cubic LaNiSb (space group F-43m, No. 216) by r²SCAN -> ΔHf -0.9 eV/atom